{"compound": "monoclinic InTl2Sc3S6", "space_group": "C2/m", "method": "DFT-HSE06", "computed band gap [eV]": 1.12}
{"compound": "tetragonal dimanganese boride", "space_group": "I4/mcm", "system": "at 8 GPa", "method": "DFT-r2SCAN", "computed band gap [eV]": 0.00, "measured": "Mn2B (phase not stated) at ambient pressure: band gap 0 eV (a metal, no gap)"}
{"compound": "tetragonal magnesium silicon nitride", "space_group": "I-42d", "system": "on the lattice of CdSiN2", "method": "r2SCAN50", "computed band gap [eV]": 7.54, "measured": "unstrained MgSiN2 (Pna21): band gap 5.6 eV (X-ray emission and absorption)"}
{"compound": "trigonal manganese ditelluride", "space_group": "P-3m1", "method": "HISS", "computed band gap [eV]": 0.00}